DFT results

MS1 run on monoclinic TlHfS2Cl (space group P21/m), (001)-oriented surface, 8.4 Å thick film finished: ionization potential = 6.36 eV
DFT (LDA) run on CaSc2Zn9 (space group C2/m), neutral Zn-on-Sc antisite, 36-atom cell finished: density of electronic states g(E) within roughly 0.4 eV on either side of the Fermi level = 0.507 states/eV per atom
DFT (r2SCAN) run on rhombohedral PtTe (space group R-3m), tin-on-platinum substitution, site fraction 1/14 finished: density of electronic states g(E) within roughly 0.4 eV on either side of the Fermi level = 0.443 states/eV per atom
BEEF-vdW run on tetragonal Y2Pt3CuGa4 (space group P-4m2), neutral copper-on-platinum antisite defect (5-fold site), supercell size: 30 atoms, reference: pure elements (remark: doubtful: it includes the strain energy of another functional's geometry) finished: ΔE_f = 1.15 eV
hybrid DFT (HSE06) run on tetragonal silver hexafluorotantalate (space group P42/mcm) finished: calculated largest gap near E_F = 5.359 eV, calculated E_gap (HOMO-LUMO) = 5.359 eV
hybrid DFT (HSE06) run on monoclinic Sc3InGa4O12 (space group C2/m) finished: InGaO3–ScGaO3 mixing energy (P63/mmc endmembers as reference) = 7.035 meV per atom
optPBE-vdW run on TiMnRuAl (space group F-43m), Mo substituting for Mn, 1 in 8 (remark: doubtful) finished: net magnetic moment of the simulation cell (spin only) = 16.41 μ_B
DFT-PBEsol run on monoclinic Al3PAs2 (space group C2), (100)-oriented surface, 11.9 Å thick film finished: electron affinity χ = 4.51 eV
AM05 run on rhombohedral Zn7S4Se3 (space group R3) finished: calculated largest gap near E_F = 1.732 eV, calculated E_gap (HOMO-LUMO) = 1.732 eV
r2SCAN+D3(BJ) run on trigonal RhNi3Se8 (space group P-3m1), neutral selenium-on-nickel antisite defect, 36-atom host supercell finished: average outward relaxation of the first-neighbor shell around the defect = 0.220 angstrom, greatest distance moved by any host atom = 0.228 angstrom
SOGGA11 run on Cd4S3Te (space group R3m), As substituting for S (site 2 of 3), 1 in 12 (remark: doubtful: the moment doesn't fit the electron count, so bands are partly filled on this k-mesh) finished: net magnetic moment of the simulation cell (spin only) = 0.528 μ_B, maximum spin magnetic moment on a single atom = 0.060 μ_B
DFT (LDA) run on orthorhombic Ag2HgGeS2Te2 (space group Fmm2), (110)-oriented surface, 12.0 Å thick film finished: ionization potential = 5.51 eV
HSEsol run on tetragonal Cs4TeHI (space group I4mm), (100)-oriented surface, 14.1 Å thick film finished: ionization potential = 3.10 eV
hybrid DFT (HSE06) run on HfTa2Nb2, slab model of the (0001) surface, ≈10-Å-thick layer with the outermost Ta substituted by Mo, indices in the ordered crystal's lattice basis finished: density of electronic states g(E) within roughly 0.2 eV on either side of the Fermi level = 0.757 states/eV per atom
DFT (r2SCAN) run on GeScGaTe4 (space group I-4) finished: calculated E_g = 0.43 eV
DFT (r2SCAN) run on cubic MoCu3Se4 (space group P-43m), sulfur-on-selenium substitution, site fraction 1/16 finished: density of electronic states g(E) within roughly 0.4 eV on either side of the Fermi level = 0.722 states/eV per atom
DFT (LDA) run on zinc-blende beryllium selenide, phosphorus-on-beryllium substitution, site fraction 1/27 (remark: doubtful) finished: net magnetic moment of the simulation cell (spin only) = 0.330 μ_B, maximum spin magnetic moment on a single atom = 0.075 μ_B
PBEsol+DMFT run on hexagonal RuRh3 (space group P63/mmc), (0001)-oriented surface, 4.3 Å thick film finished: largest paramagnetic-state d-shell local moment at long times = 0.419 μ_B, instantaneous d-shell moment (maximum over sites) = 1.716 μ_B, quasiparticle mass enhancement factor m*/m_b = 1.339
DFT-PBEsol run on trigonal Nb2CuCS2 (space group P3m1), neutral interstitial sulfur, 24-atom host supercell finished: density of electronic states g(E) within roughly 0.4 eV on either side of the Fermi level = 0.269 states/eV per atom
mBEEF run on trigonal TiMo2Se6 (space group P3m1) finished: density of electronic states g(E) within roughly 0.4 eV on either side of the Fermi level = 0.185 states/eV per atom
DFT (LDA) run on BeAg2SiTe4 (space group I-4) finished: onset energy of strong light absorption (abs. coeff. 10/μm) = 1.596 eV, R(589 nm) = 33.25 %, index of refraction at 589 nm = 3.338, k at 589 nm = 1.088, index of refraction at 193 nm = 1.464, k at 193 nm = 2.105
vdW-DF-C09 run on rhombohedral Sb13SeTe21 (space group R3) (remark: doubtful: the moment doesn't fit the electron count, so bands are partly filled on this k-mesh) finished: calculated E_gap (HOMO-LUMO) = 0.000 eV
hybrid DFT (HSE06) run on AuAg4In (space group P3m1), (11-20) surface, 5.9 Å film (remark: doubtful) finished: density of electronic states g(E) within roughly 0.2 eV on either side of the Fermi level = 0.254 states/eV per atom
PET-MAD-S 1.6 (machine-learned potential) run on tetragonal MgAgCu2 (space group I4/mmm), (100)-oriented surface, 7.7 Å thick film finished: surface energy γ = 1.23 J/m²